Calculated properties

Cl-terminated monoclinic HfO<sub>2</sub>(-111) (2.3 terminal and 6.9 bridging Cl nm⁻²), reaction Mo(PhEt)2 → Mo(PhEt)* + PhEt (Mo(PhEt)2 = bis(ethylbenzene)molybdenum), slab cell with a surface area of 1.31 nm² by HSE06-D3(BJ)//r2SCAN+rVV10 (remark: not checked against measurements; includes the strain of a crowded layer) → reaction energy to the adsorbed products, relative to the separated reactants 0.15 eV, reaction energy including product desorption, relative to the separated reactants 0.91 eV, energy cost of desorbing the volatile by-product 0.77 eV